First-principles data

Pb2H4O2SSe (space group Pc) | rVV10 | formation energy: -0.3 eV/atom
Rb2SrCdSb2 (space group P-4m2), on the lattice of Rb2SrCdAs2 | WC | calculated band gap: 0.8 eV
tetragonal Tl2CdPbS4 (space group P4/nbm, No. 125) | DFT (r2SCAN) | density: 6.718 g/cm³ | mean distance to the nearest neighbour: 2.750 Å | lattice constant a: 7.865 Å | lattice constant c: 6.846 Å
IrCo3 (space group Pm-3m) | DFT (r2SCAN) | net magnetic moment: 1.7 μB/atom
PrTeCl (space group P4/nmm) | DFT-PBEsol | formation energy: -1.8 eV/atom
rhombohedral CB4Cl6O (space group R3m, No. 160), +4.5% [11-20]/[0001] shear strain | HSE06+D3 | calculated band gap: 5.4 eV
tetragonal CoCuAl (space group I4mm, No. 107) | MACE-MPA-0 (machine-learned potential) | bulk modulus: 151 GPa
rhombohedral RuCoO3 (space group R-3, No. 148) | DFT-PBEsol (remark: doubtful: the smearing may have much effect on the result) | net magnetic moment: 0.2 μB/atom
YMnFeGe2 (space group I-4m2), +1.5% biaxial strain in the (001) plane | DFT (r2SCAN) (remark: doubtful) | volume: 18 Å³/atom
orthorhombic CaH2F4 (space group Fddd, No. 70) | vdW-DF2 | volume: 11 Å³/atom
triclinic PdO2F2 (space group P-1, No. 2), +2.4% biaxial strain parallel to (100) | B3PW91 | calculated smallest direct gap: 2.442 eV
C2H8FN4O4P (space group Cc), -1% uniaxial strain along [001] | DD-RSH-CAM | calculated smallest direct gap: 9.662 eV